{"formula": "cubic GaAs", "case": "Ga_As–C_As, charge -1, atom: As with 4 Ga at 2.45 to 2.51 Å, 3.9 Å from the defect", "xc": "r²SCAN ΔSCF", "remark": "such values missed their lab check; one k-point can split like atoms by about 0.3 eV", "As 3d binding energy shift with respect to the pristine bulk [eV]": -0.39, "initial-state As 3d binding-energy shift with respect to the pristine crystal [eV]": -0.36, "final-state contribution to the As 3d core-level shift relative to the perfect crystal [eV]": -0.03}